At the r2SCAN level, disodium hydrogen phosphate [No. 4] (uniaxially strained by +1% along [010], zero transverse strain) shows a computed minimum direct band gap of 5.726 eV.